product complex of the gas-phase silylation Ru(dmpd)2 + SiH4 → Ru(SiH3)(dmpd) + Hdmpd, singlet; Hdmpd: 2,4-dimethyl-1,3-pentadiene, dmpd: 2,4-dimethylpentadienyl | ωB97X-D3(BJ) | H–C distance (bond formed in the reaction) 1.10 Å | Mayer bond order of the H–C bond formed in the reaction 0.95
TS(Pt(CH3)2(CO)2 + SiH4 → Pt(SiH3)(CH3)(CO)2 + CH4, gas-phase silylation), step 2 of 2 on the singlet surface | ωB97X-D3(BJ) | H–C distance (bond formed in the reaction) 1.57 Å | Mayer bond order of the H–C bond formed in the reaction 0.41
transition state of the gas-phase reaction Hf(CH3O)(MeCp)2(CH3) + Si(NH2)4 → Hf(NHSi(NH2)3)(CH3O)(MeCp)(CH3) + MeCpH, singlet path; second reactant: a molecular model of an amino group; surface modeled: silicon nitride; MeCpH: 1-methylcyclopentadiene | ωB97X-D3(BJ) (remark: another of the model's groups binds in the highest saddle, which may lie too low) | H···C separation in the nascent bond 1.41 Å | Mayer bond order of the forming H-C bond 0.52
transition state for the gas-phase protolysis reaction Al(CH3)2Cl + CH3OH → Al(CH3O)(CH3)Cl + CH4, on the S = 0 spin surface | ωB97X-D3(BJ) | H···C separation in the nascent bond 1.47 Å | Mayer bond order of the forming H-C bond 0.39
product complex of the gas-phase protolysis Mo(CH2CHCH2)Cp(CO)2 + CH3OH → Mo(CH3O)Cp(CO)2 + CH3CHCH2, singlet spin state | ωB97X-D3(BJ) | H–C distance (bond formed in the reaction) 1.10 Å | Mayer bond order of the H–C bond formed in the reaction 0.96
gas-phase reaction Hf(N(CH3)2)3Cp + HOSiH2OSiH2OH → Hf(OSiH2OSiH2OH)(N(CH3)2)3 + CpH, second reactant: a molecular model of a pair of neighbouring silanols; surface modeled: silica | ωB97X-D3(BJ) | interatomic distance R(H-C) of the newly created bond in the second product 1.11 Å | second-product Mayer bond order for the newly created H–C bond 0.92
gas-phase reaction Hf(N(CH3)2)3Cp + Si(NH2)4 → Hf(NHSi(NH2)3)(N(CH3)2)3 + CpH, second reactant: a molecular model of an amino group; surface modeled: silicon nitride | ωB97X-D3(BJ) | interatomic distance R(H-C) of the newly created bond in the second product 1.11 Å | second-product Mayer bond order for the newly created H–C bond 0.92
intermediate of the gas-phase silylation WH2Cp2 + SiH4 → WH2(SiH3)Cp + CpH, singlet, of the bonds the reaction breaks or makes it has only W-C (old) and W-Si (new) | ωB97X-D3(BJ) | H–C distance (bond formed in the reaction) 2.37 Å | Mayer bond order of the H–C bond formed in the reaction 0.06
the gas-phase reaction CoCp(CO)2 + C6H5OH → Co(OC6H5)(CO)2 + CpH, second reactant: a molecular model of a phenolic hydroxyl; surface modeled: an oxidised carbon mask, or a resist | ωB97X-D3(BJ) | interatomic distance R(H-C) of the newly created bond in the second product 1.11 Å | second-product Mayer bond order for the newly created H–C bond 0.92